First-principles data

1. α-cristobalite SiO2(101) surface with 4.9 single silanol groups per nm², band of the symmetric Mo-Cl stretch of Cl bonded to Mo (mixed with the skeletal bend at Mo bonded to two Cl, N and two O; one mode per cell) at the reacting site after the step O-MoOCl3* + NH3 → O-MoOCl2(NH2)* + HCl (earlier: MoOCl4 binds at O-H and loses Cl as HCl), computational cell 1.6 nm² in area: r2SCAN+rVV10 (remark: not checked against measurements; the product may have lower forms; less sure, as it couples to atoms that were held) infrared intensity I⊥ (per cell, field perpendicular to the surface plane) 0.2 km/mol
2. fully OH-passivated Si(111) (one group on each first-layer atom), band of the symmetric Mo-O stretch of O bonded to Mo (one mode per cell) at the reacting site after the step O-H* + MoO2Cl2 → O-MoO2Cl* + HCl, computational cell 1.2 nm² in area: rev-vdW-DF2 (remark: not checked against measurements; an idealized termination; the product may have lower forms) infrared intensity I⊥ (per cell, field perpendicular to the surface plane) 14 km/mol